Calculated properties

compound; system; method; remark; result
amorphous Si28B24N54C8H10 cell representing SiBCN with 8 at.% H; one NO molecule, bottleneck of one cell, d(center–nearest atom) = 1.73 Å in the unperturbed host, guest–host d_min = 2.03 Å for O···H; transition-state theory on r²SCAN+rVV10; "not checked against measurements; the glass is a bond-switching model; the search can miss sites where the gas takes an electron or reacts; for the intact gas, which may also react with the glass; what the saddle joins is unconfirmed; the barrier is only a lower bound for its path; the top is approximate, as no saddle converged; uncertain by an order of magnitude or more; a real film may be far more permeable"; "decimal logarithm of the permeability P (mol m⁻¹ s⁻¹ Pa⁻¹) of that simulation cell in the dilute-gas limit at 200 °C -17.0; decimal logarithm of the permeability P (mol m⁻¹ s⁻¹ Pa⁻¹) of that simulation cell in the dilute-gas limit at 400 °C -16.5"
amorphous ZrSiO4; one N2 molecule, at one cell's bottleneck, centred 1.91 Å from the nearest atom of the undisturbed glass, closest contact N to O 2.21 Å; transition-state theory on r²SCAN+rVV10; "not checked against measurements; a learned potential made the glass; bonds of the glass change; what the saddle joins is unconfirmed; the barrier is only a lower bound for its path; uncertain by an order of magnitude or more; a real film may be far more permeable"; "decimal logarithm of the permeability P (mol m⁻¹ s⁻¹ Pa⁻¹) of that simulation cell in the dilute-gas limit at 25 °C -53.2; decimal logarithm of the permeability P (mol m⁻¹ s⁻¹ Pa⁻¹) of that simulation cell in the dilute-gas limit at 200 °C -39.4; decimal logarithm of the permeability P (mol m⁻¹ s⁻¹ Pa⁻¹) of that simulation cell in the dilute-gas limit at 400 °C -32.3; decimal logarithm of the permeability P (mol m⁻¹ s⁻¹ Pa⁻¹) of that simulation cell in the dilute-gas limit at 900 °C -25.1"
amorphous Ta3N5; one Ar atom, at one cell's bottleneck, in a ring of 5 Ta and 5 N atoms, centred 0.77 Å from the nearest atom of the undisturbed glass, closest contact Ar to N 2.65 Å; transition-state theory on r²SCAN+rVV10; "not checked against measurements; a learned potential made the glass; bonds of the glass change; a lower path may be missing; uncertain by an order of magnitude or more; a real film may be far more permeable"; "decimal logarithm of the permeability P (mol m⁻¹ s⁻¹ Pa⁻¹) of that simulation cell in the dilute-gas limit at 25 °C -127.0; decimal logarithm of the permeability P (mol m⁻¹ s⁻¹ Pa⁻¹) of that simulation cell in the dilute-gas limit at 200 °C -85.3; decimal logarithm of the permeability P (mol m⁻¹ s⁻¹ Pa⁻¹) of that simulation cell in the dilute-gas limit at 400 °C -64.2"
Y2Si2O7 glass; one He atom, at one cell's bottleneck, in a ring of 2 Y, 2 Si and 4 O atoms, centred 1.67 Å from the nearest atom of the undisturbed glass, closest contact He to O 2.11 Å; transition-state theory on r²SCAN+rVV10; "not checked against measurements; a learned potential made the glass; uncertain by an order of magnitude or more; a real film may be far more permeable"; "decimal logarithm of the permeability P (mol m⁻¹ s⁻¹ Pa⁻¹) of that simulation cell in the dilute-gas limit at 25 °C -36.3; decimal logarithm of the permeability P (mol m⁻¹ s⁻¹ Pa⁻¹) of that simulation cell in the dilute-gas limit at 200 °C -27.7; decimal logarithm of the permeability P (mol m⁻¹ s⁻¹ Pa⁻¹) of that simulation cell in the dilute-gas limit at 400 °C -23.4; decimal logarithm of the permeability P (mol m⁻¹ s⁻¹ Pa⁻¹) of that simulation cell in the dilute-gas limit at 900 °C -19.1"
MgSiO3 glass; one He atom; transition-state theory on rev-vdW-DF2 on r²SCAN+rVV10 geometries; "not checked against measurements; a learned potential made the glass; uncertain by an order of magnitude or more; a real film may be far more permeable"; "5-cell median of log₁₀ permeability at 25 °C in the dilute limit, with permeability in mol·m/(m²·s·Pa) -32.0; 5-cell median of log₁₀ permeability at 200 °C in the dilute limit, with permeability in mol·m/(m²·s·Pa) -25.1; 5-cell median of log₁₀ permeability at 400 °C in the dilute limit, with permeability in mol·m/(m²·s·Pa) -21.7; 5-cell median of log₁₀ permeability at 900 °C in the dilute limit, with permeability in mol·m/(m²·s·Pa) -18.1"
Ga2O3 glass; one Ne atom, at one cell's bottleneck, in a ring of 4 Ga and 4 O atoms, centred 2.03 Å from the nearest atom of the undisturbed glass, closest contact Ne to O 2.20 Å; transition-state theory on r²SCAN+rVV10; "not checked against measurements; a learned potential made the glass; uncertain by an order of magnitude or more; a real film may be far more permeable"; "decimal logarithm of the permeability P (mol m⁻¹ s⁻¹ Pa⁻¹) of that simulation cell in the dilute-gas limit at 25 °C -51.9; decimal logarithm of the permeability P (mol m⁻¹ s⁻¹ Pa⁻¹) of that simulation cell in the dilute-gas limit at 200 °C -38.0; decimal logarithm of the permeability P (mol m⁻¹ s⁻¹ Pa⁻¹) of that simulation cell in the dilute-gas limit at 400 °C -30.9"
GeSe glass; one He atom; transition-state theory on rev-vdW-DF2 on r²SCAN+rVV10 geometries; "not checked against measurements; a learned potential made the glass; uncertain by an order of magnitude or more; a real film may be far more permeable"; "5-cell median of log₁₀ permeability at 25 °C in the dilute limit, with permeability in mol·m/(m²·s·Pa) -25.2; 5-cell median of log₁₀ permeability at 200 °C in the dilute limit, with permeability in mol·m/(m²·s·Pa) -20.8; 5-cell median of log₁₀ permeability at 400 °C in the dilute limit, with permeability in mol·m/(m²·s·Pa) -18.6"
borosilicate glass with four B to 15 Si (modelled as Si30B8O72); one HF molecule; transition-state theory on r²SCAN on r²SCAN+rVV10 geometries; "not checked against measurements; the glass is a bond-switching model; uncertain by an order of magnitude or more; a real film may be far more permeable; in some cells one of the path's saddles is unconfirmed, so the barrier may be too low"; "5-cell median of log₁₀ permeability at 200 °C in the dilute limit, with permeability in mol·m/(m²·s·Pa) -17.0; 5-cell median of log₁₀ permeability at 400 °C in the dilute limit, with permeability in mol·m/(m²·s·Pa) -16.4; 5-cell median of log₁₀ permeability at 900 °C in the dilute limit, with permeability in mol·m/(m²·s·Pa) -15.7"